With r2SCAN+rVV10, we obtain for monolayer SnSe (SnS type) (at -2% biaxial strain, uniform polarization reversal at fixed lattice, at the transition state) (remark: not checked against measurements) a shortest Sn–Se interatomic distance for Sn with 5 neighbours of 2.68 Å and a distance from 5-coordinate Sn to its farthest Se neighbor of 3.09 Å.